DFT results

| Formula | Space group | System | Method | Remark | Result | expt. |
|---|---|---|---|---|---|---|
| MoPt₃ | Pm3̄m, cubic | -0.75% (001) biaxial strain | DFT-PBEsol | - | cell volume per atom 15.0 Å^3/atom | - |
| C2H9N11O8 | C2/c | at 1 GPa | r2SCAN+D3(BJ) | - | volume change -3.799 % | - |
| Mg₂SnSi₂O₈ | C2/m, monoclinic | with the lattice vectors of Mg₂SnGe₂O₈ | G0W0+BSE | - | index of refraction n at a wavelength of 589 nm accounting for electron-hole attraction 1.845 | - |
| cubic PbTiO3 | Pm-3m | - | DFT (LDA) | - | calculated direct band gap 1.615 eV | - |
| trigonal selenium | P3₁21, trigonal | +1.5% [0001]/[11̄00] shear strain | PET-MAD-S 1.6+D3(BJ) (machine-learned potential) | - | ΔE vs. the undeformed cell 0.296 meV/atom; shear stress 0.235 GPa | - |
| BaTi₂AlO₆ | Cm, monoclinic | -1% [001] uniaxial strain | DFT-PBEsol | - | magnetization M 0.09 Bohr magnetons per atom | - |
| Mg2AlTaO6 | R3 | - | DFT-PBEsol | - | ΔEf -2.96 eV atom⁻¹ | - |
| strontium arsenide | P3̄m1, trigonal | - | DFT-HSE06 | doubtful: it includes the strain energy of another functional's geometry | ΔEf -1.23 eV atom⁻¹ | Sr3As2 (phase not stated): formation enthalpy -147.3 kcal/mol (298 K) |
| Fe₃PtNi₄ | C2/m, monoclinic | -4.5% biaxial strain in (010), no Poisson relaxation | DFT-r2SCAN | - | magnetization M 1.45 Bohr magnetons per atom | - |
| β-silver aluminum oxide | - | +1.5% [010] uniaxial strain | DFT-HSE06 | - | calculated direct band gap 2.674 eV; median optical transition energy 10.01 eV | - |
| Hf₂SnSe₆ | R3̄, rhombohedral | - | DFT (LDA) | doubtful: the gap is so narrow that the bands may be crossed or inverted | calculated direct band gap 0.548 eV | - |
| SrCaFeSnO6 | F-43m | - | PBEsol+U+SOC | - | electronic density of states near the Fermi level (within about 0.2 eV) 0.322 states/eV per atom; largest local spin magnetic moment μ_spin 3.963 μ_B; largest magnitude of the atomic orbital moment μL 0.013 μ_B | - |
| NiFe₈Pt₃ | P2/m, monoclinic | - | PET-OMat-S (machine-learned potential) | - | cell volume per atom 12.9 Å^3/atom | - |
| AlSe₂ | P1̄, triclinic | with the lattice vectors of AlS₂ | r2SCAN+D3(BJ) | - | incompressibility 50 GPa | - |
| HfVMo₂N₂ | Amm2, orthorhombic | - | DFT-HSE06 | - | cell volume per atom 12.4 Å^3/atom | - |
| CsRbPdC₂ | P3m1, trigonal | - | DFT-HSE06 | - | cell volume per atom 28.4 Å^3/atom | - |